formula, space group, theory, e-ph resistivity at 300 K (I ∥ ab) [micro-ohm cm], phonon-induced electrical resistivity in the c direction at 300 K [micro-ohm cm], e-ph coupling constant, electron mean free path λ (300 K) [nm]
tetragonal Y3Mg2Al, "P4/mmm, tetragonal", r2SCAN meta-GGA, 55.68, 60.58, 0.413, 3.875